Simulation summary

With r2SCAN meta-GGA, we obtain for the (211) surface of Tb2CdGe2 in P4/mbm a work function Φ of 3.69 eV.

With r2SCAN meta-GGA, we obtain for AlB2-type ThNi$_2$ (10$\bar{1}$1) (nonmagnetic calculation) a work function Φ of 3.30 eV.

Calculations on MgVMo$_3$N$_6$ (11$\bar{2}$4) in P6$_3$22 with DFT (PBEsol) yield a work function Φ of 3.99 eV.

With r2SCAN meta-GGA, we obtain for the (110) surface of Co3Si in Fm-3m a work function Φ of 4.95 eV.

Calculations on InGaSnGe$_2$Te (116) in Pmma with r2SCAN+rVV10 yield a work function Φ of 4.57 eV.

Calculations on MnPd$_2$Zn (110) in Pmma with r2SCAN meta-GGA yield a work function Φ of 4.33 eV.

With r2SCAN meta-GGA, we obtain for the (101) surface of SrTh2H6 in Immm a work function Φ of 2.40 eV.

With r2SCAN meta-GGA, we obtain for Mn$_3$N (11$\bar{2}$2) in P6$_3$22 a work function Φ of 3.67 eV.

With r2SCAN meta-GGA, we obtain for the (210) surface of MnRhB in Pnma a work function Φ of 4.71 eV.

With r2SCAN meta-GGA, we obtain for CoIr (10$\bar{1}$1) in P6$_3$/mmc a work function Φ of 5.03 eV.

With DFT (PBEsol), we obtain for PbZr$_2$O$_2$ (105) in I4/mmm a work function Φ of 4.08 eV.

Calculations on Co$_2$Rh (100) in Fd$\bar{3}$m with r2SCAN meta-GGA yield a work function Φ of 4.37 eV.

Calculations on the (001) surface of Li5Fe4CoAs5 in P4/n with r2SCAN meta-GGA yield a work function Φ of 2.98 eV.

With r2SCAN meta-GGA, we obtain for Mn$_2$Cu (113) in Fmmm a work function Φ of 4.47 eV.

With r2SCAN meta-GGA, we obtain for Ti$_2$V$_3$N$_5$ (201) in C2/m a work function Φ of 3.04 eV.

Calculations on orthorhombic cobalt ditelluride (101) with r2SCAN+D4 yield a work function Φ of 4.66 eV.

With r2SCAN meta-GGA, we obtain for ScTi$_2$N$_2$ (103) in Immm a work function Φ of 3.05 eV.

With r2SCAN meta-GGA, we obtain for Heusler ScPd$_2$Ga (331) a work function Φ of 4.19 eV.

With r2SCAN meta-GGA, we obtain for Mn$_2$RhO$_6$ (110) in P4$_2$/mnm a work function Φ of 6.86 eV.

Calculations on TaPtCu (100) in Pnma with r2SCAN meta-GGA yield a work function Φ of 4.92 eV.

Calculations on Fe$_2$Pd$_3$CuAl$_6$ (01$\bar{1}$4) in P$\bar{3}$m1 with r2SCAN meta-GGA yield a work function Φ of 4.77 eV.

Calculations on ZrNiAsH (11$\bar{2}$2) in P$\bar{6}$m2 (nonmagnetic calculation) with r2SCAN meta-GGA yield a work function Φ of 4.15 eV.

With r2SCAN meta-GGA, we obtain for ZrTi$_2$C$_3$ (10$\bar{1}$2) in P$\bar{3}$m1 a work function Φ of 4.35 eV.

Calculations on a (10$\bar{4}$)-oriented surface of CoSi (cobalt monosilicide) in P2$_1$/c (nonmagnetic calculation) with r2SCAN meta-GGA yield a work function Φ of 4.89 eV. As measured, CoSi (P213) has a work function of 4.87 eV (polycrystal).